Simulation summary

## amorphous In-Zn-O with In:Zn = 1:3, O atom (bonded to 4 Zn; 3.07 Å from the defect) at an O vacancy holding two H (charge 0; as two H on metals; the missing O was bonded to 4 Zn; nearest metals Zn at 1.7 Å, Zn at 2.0 Å, Zn at 2.5 Å, Zn at 3.1 Å and Zn at 3.4 Å)
LAK on r2SCAN geometries results
remark: such values missed their lab check; a learned potential made the glass; includes a lasting rearrangement of the glass
quadrupole coupling C_Q of ¹⁷O: 1.46 MHz

## wurtzite GaN in P6₃mc, #186, Re substituting for Ga (Re_Ga), charge +1, spin 1/2, about Cs symmetry, nucleus: Ga with 4 N at 1.94 to 1.98 Å, 3.28 Å from the atom with the most spin, mean of 2 alike
PBEsol on HSE06 geometries results
quadrupole coupling eQVzz/h of ⁶⁹Ga: 9.14 MHz
net spin on the atom (in its Voronoi cell): 0.008 electrons